| Crystal | Symmetry | Functional | Energy of formation [eV/atom] |
|---|---|---|---|
| intermetallic RuRhNiAl3 | No. 99 | MACE-MPA-0 (machine-learned potential) | -0.82 |
| hafnium tin oxide HfSnO4 | No. 115 | DFT-PBEsol | -2.64 |
| GeBi2Se2Te2 | Imm2 | SevenNet-l3i5 (machine-learned potential) | -0.17 |
| intermetallic WNb3 | No. 166 | PET-OMAD-S (machine-learned potential) | -0.01 |